compound & system & method & remark & d$_{min}$(O_ads-Mo_surf) [angstrom] \\
\hline
BuOH adsorbed on bare β-Mo2N(001) & 0.69 intact molecules per nm² & vdW-DF2 & the surface is metastable, as it has a lower form & 2.34 \\
methanol/Mo(110) adsorption system with a clean substrate surface & 0.89 intact molecules per nm² & rev-vdW-DF2 & at best metastable, as a reacted form is lower in r2SCAN+rVV10 & 2.26 \\